Task: estimate the DFT-HSE06 result for Zn substituting for B in Li3ScB2O6 [#14] (substituted fraction x = 1/8).
Answer: computed widest gap near the Fermi level 4.809 eV, computed gap between filled and empty levels 1.767 eV, net spin moment of the cell 1 μB and largest spin moment on one atom 0.485 μB

Task: estimate the DFT (LDA) result for a neutral Zr vacancy (site 1 of 4) in Zr2B [R3m] (24-atom cell, Zr-rich) (remark: doubtful: it includes the strain energy of another functional's geometry).
Answer: formation energy 4.36 eV